Be4CuSc (space group Cmmm, no. 65)
functional: r²SCAN
intrinsic resistivity at 300 K: 11.0 uOhm cm

Pt3LaSi (space group P4mm, no. 99)
functional: r²SCAN
volume: 18.8 A^3/atom

Al4SrO7 (space group C2/c, no. 15)
functional: r²SCAN
E_form: -3.32 eV/atom

CoLaC (space group P4_2/mmc, no. 131)
functional: r2SCAN+rVV10
maximum local moment m_max: 1.30 μ_B
μ_0M_s: 0.00 T
abs(P(EF)): 0.0 %
lowest energy among non-FM spin configurations, referenced to FM: -83 meV per magnetic atom

La4GeSiI4 (space group P-3m1), temperature: 300
functional: Boltzmann equation in PET-MAD, on a structure that the potential relaxed and DFT didn't
coherence fraction κC/κL at 300 K (MLIP, BTE): 2 %
fractional four-phonon scattering rate Γ4/Γ_tot of heat-carrying phonons at 300 K from the Boltzmann transport equation (BTE) using an ML interatomic potential: 9 %
phonon mean free path at 50% cumulative lattice thermal conductivity at 300 K (BTE, machine-learning potential): 34.5 nm

SrCa2PN (space group Cc)
functional: GGA-PBEsol
calculated band gap Eg: 1.02 eV

Pd2ThGe2 (space group P4/nmm, no. 129)
functional: r²SCAN
magnetic moment: 0.00 μB/atom

Zn2CaP2 (space group P-3m1, no. 164)
functional: r2SCAN+rVV10
static dielectric constant ε0: 17.0

TlAcSe2 (space group R-3m)
functional: r²SCAN
static dielectric constant ε0: 19.9

TaScSr2O6 (space group I4/m, no. 87)
functional: a calculation of effective masses (r2SCAN on HSE06's structure, without spin-orbit coupling)
smallest principal effective mass of holes: 1.42 mₑ
highest hole effective mass in any crystal direction: 3.24 mₑ
energy separation to the next band at the valence band maximum: 0.42 eV
closest approach in energy of the next band to the lowest conduction band in the vicinity of the CBM: 0.00 eV
closest approach in energy of the top valence band to the next lower band around the VBM: 0.00 eV

MoBa2Li2O6 (space group R-3m, no. 166)
functional: r²SCAN
magnetic moment: 0.00 μB/atom

KNaTm2Pb4 (space group P4/mmm)
functional: PBEsol, Reuss's bound at 300 K
bulk modulus in the Reuss approximation at 300 K calculated with the PBEsol functional: 31 GPa